Formula & Symmetry & Method & Result \\
\hline
tetragonal AlInMnS$_{4}$ & I-4, #82 & r²SCAN shifted to the HSE06 gap & refractive index in the long-wavelength limit 2.24; ε$_{∞}$ 5.04; refractive index n (λ = 589 nm) 2.35; birefringence Δn at long wavelengths 0.018; birefringence (λ = 589 nm) 0.022; Abbe number (ν$_{d}$) 16 \\
monoclinic CdLiO$_{3}$Tl & P2$_{1}$/m, #11 & DFT (r2SCAN) & calculated E$_{g}$ 0.67 eV \\